Calculated properties

When LiZrPdAl (F-43m) is calculated with PET-OMAD-S (machine-learned potential), the lowest optical phonon at the zone centre (negative if imaginary) is 172.2 cm⁻¹, the mean lattice thermal conductivity at 300 K is 6.580 W/(m K) and the mean lattice thermal conductivity at 300 K with a single isotope of each element is 6.793 W/(m K).
We ran r²SCAN-L on MgTiN2 (No. 166) and found that its volume is 9.7 Å³/atom.
We ran DFT-r2SCAN on Ti4ZnInO2 (No. 187) (-2.4% biaxial strain in the (10-10) plane) (remark: without LO-TO splitting) and found that its highest zone-center phonon is 511 cm-1.
We ran DFT-r2SCAN on Mo2SnP (No. 31) and found that its density is 8.375 g/cm³, its mean distance to the nearest neighbour is 2.529 Å, its lattice constant a is 3.262 Å, its lattice constant b is 6.283 Å, its lattice constant c is 6.609 Å and its mean distance from the Sn site to its 8 nearest neighbours is 2.857 Å.
When Sb4Se4BrCl3 (No. 156) (-3.6% uniaxial strain along [1-100], other dimensions held) is calculated with rVV10, the energy relative to the unstrained cell is 7.913 meV/atom and the uniaxial stress, positive in tension is -2.483 GPa.
We ran SevenNet-0 (machine-learned potential) on Tl2BiOF5 (No. 107) and found that its lowest optical phonon at the zone centre (negative if imaginary) is -46.74 cm⁻¹.
We ran DFT-PBEsol on Ca2Bi2AlBO8 (No. 8) (remark: doubtful) and found that its electron effective mass is 0.92 m_e.
We ran DFT-r2SCAN on LaInSe2 (No. 11) and found that its hole mass (harmonic mean over directions) is 0.908 m_e.
When Sr2Au3Ge (No. 166) is calculated with DFT-HSE06, the density of states within about 0.2 eV of the Fermi level is 0.354 states/eV per atom.
When Ca2HgSi (Fm-3m) is calculated with r²SCAN-L, the volume is 24.9 Å³/atom.
We ran WC on ditungsten nitride (W2N) (No. 194) (+1.6% biaxial strain in the (0001) plane) and found that its density of states within about 0.2 eV of the Fermi level is 0.698 states/eV per atom, its energy relative to the unstrained cell is 13.97 meV/atom and its mean in-plane stress, positive in tension is 11.14 GPa.
When Mn2OsSn (No. 216) is calculated with PET-OMat-S (machine-learned potential), the longitudinal speed of sound in a polycrystal is 3.037 km/s, the transverse speed of sound in a polycrystal is 1.761 km/s and the elastic Debye temperature is 236.1 K.
When GeSiO4 (No. 65) (+2% biaxial strain in the (001) plane) is calculated with PET-MAD-S 1.6 (machine-learned potential), the volume is 8.8 Å³/atom.
When Cd2ZnSeTe2 (No. 119) (on the lattice of Hg2ZnSeTe2) is calculated with DFT (LDA) (remark: without LO-TO splitting), the highest zone-center phonon is 190 cm-1.
We ran r²SCAN+rVV10 on stannite Ag2CoSnS4 (remark: not the ground state) and found that its formation energy is -0.40 eV/atom.
We ran DFT-r2SCAN on LiFe2IO6 (No. 146) (remark: without LO-TO splitting) and found that its highest zone-center phonon is 663 cm-1.
When Sr2ZnAl7 (No. 115) is calculated with DFT-PBEsol, the density is 3.339 g/cm³, the mean distance to the nearest neighbour is 2.767 Å, the lattice constant a is 4.363 Å, the lattice constant c is 11.22 Å and the mean distance from the Zn site to its 4 nearest neighbours is 2.631 Å.
We ran DFT-PBEsol on LiScRhSb (F-43m) (remark: without LO-TO splitting) and found that its highest zone-center phonon is 379 cm-1.
When In3Ga2Al2P7 (No. 160) is calculated with DFT-r2SCAN, the formation energy is -0.49 eV/atom.
We ran DFT-HSE06 on B3N2P (No. 21) (at 6 GPa) and found that its calculated band gap is 2.38 eV.
When AlB5P5As (No. 6) is calculated with DFT-r2SCAN, the volume is 13.4 Å³/atom.
We ran DFT-r2SCAN on Ca3AlGa2Si2TaO14 (No. 5) and found that its electron effective mass is 0.94 m_e.
We ran r²SCAN+SOC on VW2 (No. 139) and found that its volume is 14.9 Å³/atom.
When Zn4S2SeTe (No. 115) is calculated with PET-MAD-S 1.6 (machine-learned potential), the volume is 22.5 Å³/atom.
We ran DFT-HSE06 on Hf2MoN3 (No. 71) and found that its density of states within about 0.2 eV of the Fermi level is 0.256 states/eV per atom.
We ran PET-OMat-S (machine-learned potential) on Mn3Ga2Al (No. 65) and found that its volume is 13.3 Å³/atom.
When Ta6C5 (No. 12) (+2% biaxial strain in the (001) plane, other dimensions held) is calculated with r²SCAN+SOC, the density of states within about 0.4 eV of the Fermi level is 0.326 states/eV per atom, the energy relative to the unstrained cell is 18.76 meV/atom and the mean in-plane stress, positive in tension is 12.01 GPa.
We ran DFT (LDA) on Mo2SSeTe2 (No. 156) and found that its volume is 20.9 Å³/atom.
When RbTlO (No. 160) is calculated with DFT-r2SCAN, the static dielectric constant is 12.2.
When Cd4ZnSe2Te3 (No. 160) is calculated with DFT-PBEsol, the formation energy is -0.45 eV/atom.
We ran DFT (LDA) on ZnIn2SnP4 (No. 121) and found that its hole mass (harmonic mean over directions) is 0.130 m_e, its shear modulus (Hill average) is 38.57 GPa, its Young's modulus (Hill average) is 98.56 GPa, its elastic constant C11 is 107.2 GPa and its elastic constant C12 is 56.53 GPa.
When B2 ScIr (Pm-3m) is calculated with DFT-PBEsol, the lattice constant a is 3.191 Å, the density is 12.12 g/cm³, the mean distance to the nearest neighbour is 2.763 Å and the mean distance from Ir to its 8 nearest neighbours is 2.764 Å. As measured, it has a = 3.205 Å (CsCl type).